Simulation summary

r2SCAN+rVV10 gives cubic PbCs2Br6 (space group Fm-3m) a band centre from the valence band top (filled shells, Br 4p) of -1.11 eV. r2SCAN+rVV10 predicts that trigonal PbSr2Cs3Br9 (space group P-3m1) has a band centre from the valence band top (filled shells, Br 4p) of -1.27 eV. r2SCAN+rVV10 predicts that triclinic PtBi12Cl12 (space group P1) has a band centre from the valence band top (filled shells, Cl 3p) of -3.73 eV. r2SCAN+rVV10 gives tetragonal Al2BiTe4 (space group P4/nnc) a band centre from the valence band top (filled shells, Te 5s) of -10.58 eV, an electrons per atom (filled shells, Te 5p) of 4.4 and a band centre from the valence band top (filled shells, Te 5p) of -2.14 eV. r2SCAN meta-GGA gives monoclinic GaInZnSe2S2 (space group C2) a band centre from the valence band top (filled shells, Ga 4s) of -7.24 eV, an electrons per atom (filled shells, Ga 4p) of 1.7, an electrons per atom (filled shells, Se 4p) of 4.6, a band centre from the valence band top (filled shells, Se 4p) of -2.01 eV, an electrons per atom (filled shells, S 3p) of 4.8 and a band centre from the valence band top (filled shells, S 3p) of -2.38 eV. r2SCAN meta-GGA predicts that monoclinic SnCu2S2 (space group Pm) has a band centre from the valence band top (filled shells, S 3p) of -4.16 eV. r2SCAN+rVV10 gives trigonal Nb3SBrCl6 (space group P3m1) a band centre from the valence band top (filled shells, Cl 3p) of -4.16 eV. r2SCAN+rVV10 gives orthorhombic GaLiCs2As2 (space group Ibam) a band centre from the valence band top (filled shells, As 4s) of -9.69 eV, an electrons per atom (filled shells, As 4p) of 4.3 and a band centre from the valence band top (filled shells, As 4p) of -1.54 eV. r2SCAN+rVV10 predicts that rhombohedral Eu2SI2 (space group R-3m) has a band centre from the valence band top (filled shells, I 5p) of -3.60 eV. r2SCAN+rVV10 gives rhombohedral Mg3LaSb3 (space group R-3) a band centre from the valence band top (filled shells, Sb 5p) of -1.91 eV. r2SCAN meta-GGA gives orthorhombic ZrCu2BaS4 (space group I222) a band centre from the valence band top (filled shells, S 3p) of -3.29 eV. r2SCAN+rVV10 gives orthorhombic PaLiNaTe3 (space group Cmcm) a band centre from the valence band top (filled shells, Te 5p) of -2.37 eV. r2SCAN meta-GGA predicts that Na2Cr2SbS6 (space group C2/m) has a band centre from the valence band top (filled shells, S 3p) of -3.34 eV. r2SCAN meta-GGA predicts that defect chalcopyrite Ga2HgS4 has a band centre from the valence band top (filled shells, S 3p) of -2.13 eV. r2SCAN+rVV10 predicts that orthorhombic In4Ba5Te4Se7 (space group Imm2) has a band centre from the valence band top (filled shells, Te 5s) of -10.31 eV, an electrons per atom (filled shells, Te 5p) of 4.6, a band centre from the valence band top (filled shells, Te 5p) of -1.65 eV, an electrons per atom (filled shells, Se 4p) of 5.0 and a band centre from the valence band top (filled shells, Se 4p) of -1.70 eV. r2SCAN+U gives Na3CeI4Br2 (space group C2) a band centre from the valence band top (filled shells, Br 4p) of -2.31 eV.